{"compound": "h-BN", "space_group": "P63/mmc", "system": "Ge on B's site", "method": "r2SCAN+rVV10", "Q_Bader(Ge), q = +1 [e]": 2.18, "Q_Bader(Ge), q = 0 [e]": 1.61, "Q_Bader(Ge), q = -1 [e]": 1.16}
{"compound": "normal spinel magnesium aluminum oxide", "system": "Ge_Mg", "method": "r2SCAN", "Q_Bader(Ge), q = +2 [e]": 2.47, "Q_Bader(Ge), q = 0 [e]": 1.37}
{"compound": "indium(III) phosphide", "system": "Ge_P", "method": "r2SCAN+rVV10", "Q_Bader(Ge), q = 0 [e]": -0.53, "Q_Bader(Ge), q = -1 [e]": -0.60}
{"compound": "2H-WS2", "space_group": "P63/mmc", "system": "Ge on W's site", "method": "r2SCAN+rVV10", "remark": "this charge state isn't settled", "Q_Bader(Ge), q = 0 [e]": 1.27}